First-principles data

formula  symmetry  theory  computed energy band gap [eV]
tetragonal NPdTi3  I4/mcm, No. 140  DFT (r2SCAN)  0.00